Calculated properties

vacant O site in amorphous In–Ga–Zn oxide (In:Ga:Zn = 3:1:1), 168-atom sample no. 1 / HISS + transition-state theory with r²SCAN prefactors (remark: a learned potential made the glass; not checked against measurements) / log10 of the diffusion prefactor in cm²/s (charge +2, 100 to 400 °C): -0.4
adsorbed AlBr₂I on the Al-terminated ZrAl₃(110) slab in the D0₂₃ structure / rev-vdW-DF2 (remark: this method missed its lab check) / adsorption energy E_ads (negative = bound): -2.49 eV / formation energy taking Al(s), HBr(g), HI(g) and H₂(g) as the reference states: -5.38 eV